DFT results

Compound  Space group  Case  Theory  Result
TaMoS4  P-6m2, #187  on the lattice of TaMoSe4  LDA+SOC  D(E) averaged from about 0.2 eV below to about 0.2 eV above E_F 0.406 states/eV per atom
Ge2CO2  I-4m2, #119  -  PBE+D3  calculated direct band gap 1.450 eV